1. single Ru adatom on the adsorbate-free Ti-terminated TiN(111) face: transition-state theory on rev-vdW-DF2 (remark: the same calculation in r2SCAN+rVV10 missed its lab check on barriers; the program warned about an electronic state) rate per path of hopping in the easiest direction (25 °C) 1.3e+08 s⁻¹, rate per path of hopping in the easiest direction (100 °C) 9.1e+08 s⁻¹, rate per path of hopping in the easiest direction (250 °C) 8.1e+09 s⁻¹, rate per path of hopping in the easiest direction (400 °C) 2.7e+10 s⁻¹